{"formula": "ZrN(100) at zero adsorbate coverage", "case": "etch step *NH2 + *NH → *N + NH3(g) (NH3 forming from NH2 and a neighbouring NH; once the site has reacted with 3 HCl), 1.36 nm² cell", "xc": "r2SCAN+rVV10", "remark": "its electronic state is in doubt; the saddle covers only a later part of the step", "Bader charge of the reacting H atom at the transition state [e]": 0.45}
{"formula": "amorphous SiO2 with 4.1 OH/nm²", "case": "reaction O-H* + O-Cu(dmap)* → (O)2Cu* + Hdmap (later ligand exchange; following O-H* + Cu(dmap)2 → O-Cu(dmap)* + Hdmap; the grafted Cu is bonded to one O of the surface; dmap = 1-dimethylamino-2-propoxo), 1.45 nm² cell", "xc": "r2SCAN+rVV10", "remark": "one patch of a glass that a learned potential made", "Bader charge of the reacting H atom at the transition state [e]": 0.66, "Bader charge of the reacting Cu atom at the transition state [e]": 1.14, "Bader charge of the reacting N atom at the transition state [e]": -1.04}
{"formula": "AlN(10-10) fully covered by OH on the top Al sites and H on the top N sites, one per site", "case": "reaction O-H* + Ti(NMe2)4 → O-Ti(NMe2)3* + HNMe2 (first ligand exchange), 0.93 nm² cell", "xc": "r2SCAN+rVV10", "Bader charge of the reacting H atom at the transition state [e]": 0.57, "Bader charge of the reacting Ti atom at the transition state [e]": 2.10, "Bader charge of the reacting N atom at the transition state [e]": -1.19}
{"formula": "hydroxylated bixbyite In2O3(111), with 3.4 bridging OH per nm²", "case": "reaction O-H* + InMe2(dmp) → O-InMe2* + NMe2Pr (first ligand exchange; dmp = 3-dimethylaminopropyl), 1.78 nm² cell", "xc": "r2SCAN+rVV10", "Bader charge of the reacting H atom at the transition state [e]": 0.41, "Bader charge of the reacting In atom at the transition state [e]": 1.49, "Bader charge of the reacting C atom at the transition state [e]": -0.31, "Bader charge of the reacting N atom at the transition state [e]": -1.05}
{"formula": "β-phase Si3N4(0001) with surface group densities of 6.0 nm⁻² (NH2) and 6.0 nm⁻² (NH)", "case": "reaction N-H* + Mn(iPr-amd)2 → N-Mn(iPr-amd)* + HiPr-amd (first ligand exchange; iPr-amd = N,N'-diisopropylacetamidinato), 1.50 nm² cell", "xc": "r2SCAN+rVV10", "Bader charge of the reacting H atom at the transition state [e]": 0.52, "Bader charge of the reacting Mn atom at the transition state [e]": 1.42}